DFT results

| Crystal | Symmetry | Case | Theory | Remark | log₁₀ c_eq (dissolved He atoms per host atom, T = 100 °C) | log₁₀ c_eq (dissolved He atoms per host atom, T = 400 °C) | log₁₀ c_eq (dissolved He atoms per host atom, T = 800 °C) |
|---|---|---|---|---|---|---|---|
| tungsten | Pm3̄n | He–vacancy complex, the lowest of the inequivalent W sites, vacancies in equilibrium, under 1 bar of He, if no compound forms | r²SCAN+rVV10 on rescaled r²SCAN geometries | not checked against measurements | -83.1 | -48.8 | -32.9 |